DFT (LDA) gives LiSc2Pt (space group Fm-3m) a cell volume per atom of 16.8 Å³/atom.
DFT-PBEsol gives Ag4BrI3 (space group P3m1, #156) a cell parameter a of 9.037 Å and a c-axis length of 14.65 Å.
DFT-PBE gives the (010) surface of Pt2GeCO2 (space group Pc) (16.2 Å film) a work function φ of 4.58 eV.
DFT-PBEsol gives the (11-20) surface of InGaBP3 (space group P3m1, #156) (thickness t = 5.6 Å) (remark: doubtful) a work function φ of 4.94 eV.
HSE06@PBE gives the (001) surface of scheelite-type PbMoO4 (thickness t = 9.0 Å) an electron affinity (EA) of 3.87 eV.
rVV10+U predicts that CaCoSi2O6 (space group C2/c, #15) has a total magnetic moment per atom of 0.30 μB per atom.
rigid-ion Morse (force field) predicts that the (110) surface of anatase-type ZrO2 (space group I4_1/amd, #141) (thickness t = 8.5 Å) has a surface energy per unit area of 2.66 J/m². Experimentally, ZrO2 (amorphous) has a mean surface energy of 0.7 J/m² (surface enthalpy, derived from calorimetric data).
DFT-PBEsol predicts that PtNiGeSi (space group P4mm, #99) has a min. optical phonon freq. at Γ (imag. as negative) of 88.54 1/cm.
EAM (force field) predicts that Co3Al2Fe (space group P-3m1) has an aggregate shear-wave velocity V_S of 3.018 km s⁻¹ and a Θ_D (elastic) of 435.8 K.
DFT-PBE predicts that the (110) surface of B2 ScAg (space group Pm-3m, #221) (thickness t = 4.9 Å) has a work function φ of 3.58 eV.
DFT-PBEsol predicts that the (110) surface of CsCl-type AlFe (thickness t = 10.1 Å) has a surface energy per unit area of 2.21 J/m².
DFT-HSE06 gives a sheet of H4MgMnO4 (remark: not the ground state) a calculated bandgap energy of 1.90 eV.
DFT-PBEsol predicts that FeTeS (space group Pmn21) has a cell parameter a of 3.610 Å, a b lattice parameter of 4.776 Å, a c-axis length of 5.773 Å, a ρ_calc of 7.189 g/cm³, an average nearest-neighbor distance of 2.329 Å and a shortest interatomic distance d_min of 2.266 Å.
revPBE gives the (110) surface of Ca3BN3 (space group P4/mmm, #123) (thickness t = 12.6 Å) (remark: doubtful: it includes the strain energy of another functional's geometry) a surface energy per unit area of 0.56 J/m².
DFT-r2SCAN predicts that the (10-10) surface of In3AlGa2P3As3 (space group P31m, #157) (thickness t = 6.2 Å) (remark: doubtful: the step to a band edge, which was taken from another method's bands, may not hold here) has an electron affinity (EA) of 4.40 eV.
DFT-r2SCAN predicts that a slab model of the (100) surface of Sr4As2O (roughly 7 angstroms thick, using the ordered phase's crystallographic axes, outermost strontium atoms replaced by barium) has a work function φ of 2.56 eV.
rev-vdW-DF2 gives an isolated sheet of 2H-WSSe (thickness of 3 layers) a directionally averaged hole effective mass (harmonic mean) of 1.199 m_0.
MACE-MPA-0 (machine-learned potential) gives the (010) surface of HfZrO4 (space group Pmmn, #59) (thickness t = 3.6 Å) a surface energy per unit area of 0.83 J/m².
MACE-MPA-0 (machine-learned potential) gives the neutral point defect O_i in LiBa3Ru2O9 (space group P6_3/mmc, #194) (30-site supercell, all Δμ = 0 relative to the elemental phases) (remark: not the ground state) an E_f of 0.76 eV.
DFT (LDA) gives Mn2HfTiO6 (space group R3, #146) a cell parameter a of 5.126 Å and a c-axis length of 13.96 Å.
DFT-PBE gives the (110) surface of NbRu2Al (space group Fm-3m, #225) (thickness t = 8.7 Å) a work function φ of 4.47 eV.
PBE+D3 gives the (100) surface of β-Ga2O3 (space group C2/m) (6.1 Å film) a calculated smallest direct gap of 2.047 eV. As measured, bulk Ga2O3 (β, monoclinic, C2/m) has a smallest direct gap of 4.76 eV.
DFT-PBEsol predicts that the (11-20) surface of TaNbP2 (space group P-6m2) (6.6 Å film) has an average nearest-neighbor distance of 2.462 Å, a film thickness (nucleus to nucleus) of 4.999 Å and a shortest interatomic distance d_min of 2.439 Å.
DFT-r2SCAN gives a neutral Pt-on-Ge antisite (9-fold site) in ZrPtGe2 (space group Pmn21) (32-atom cell) a DOS within ~0.4 eV of E_F of 0.362 states/eV per atom.